r2SCAN predicts that CaMg3SiN4(110) surface (I4_1/a) (outermost layer Ca, subsurface Ca and N) has an outer atoms move out from slab middle (Ca) of 0.07 Å.
r2SCAN predicts that the (001) surface of Ca3Al2P4 (C2/c) (ending in half a plane of Ca over Al) has a mean surface energy of 0.79 J/m², a filled surface states above valence top of 0.21 eV and a mean tensile surface stress averaged over directions of 0.0 N/m.
HSE06 predicts that the (100) surface of LaZn2PN4 (I-42m) (ending in 2 N over LaZn2P, from the bulk band edges) has an ionization energy of 6.38 eV.
r2SCAN gives Ca2CuF8(010) surface (C2/m) (outermost layer 2 F, subsurface Ca2CuF4) an outer atoms move out from slab middle (F) of -0.06 Å.
r2SCAN+rVV10 predicts that the (110) surface of CuGaTeSe (I212121) (ending in CuGaTe2 over CuGaSe2, from the bulk band edges) has an electron affinity of 4.35 eV.
HSE06 predicts that an aluminum-site vacancy in grossite (CaAl4O7) (frac. coords [0.12, 0.44, 0.74], Wyckoff symbol 8f) has a transition level above valence band (-1/-2) of 2.06 eV, a transition level below conduction band (-1/-2) of 3.77 eV, a transition level above valence band (-2/-3) of 3.10 eV and a transition level below conduction band (-2/-3) of 2.73 eV.
r2SCAN+rVV10 predicts that In3SbTe2(001) surface (Immm) (outermost layer Te, subsurface In) has an outer atoms move out from slab middle (Te) of 0.11 Å.
r2SCAN with HSE06 band edges predicts that a hydrogen interstitial defect in Pb2SmAl3O8 (Pn-3m) (remark: further charges may be stable; The perfect crystal gains by a distortion that a defect or a carrier set off in another calculation, so it is probably unstable at 0 K, and these numbers are for the undistorted form; 4f levels left out) has a transition level above valence band (+1/-1) of 2.89 eV and a transition level below conduction band (+1/-1) of 1.18 eV.